DFT results

formula, case, theory, remark, "segregation energy E_seg (zero: solute substituting in bulk RhAl, negative: bound) [eV]"
Cu substituting for Al at the Σ3 (111)[1-10] symmetric tilt grain boundary in RhAl with the CsCl structure, "substituting on the most compressed Al site, one solute atom per 0.61 nm²", r²SCAN, not checked against measurements, 0.15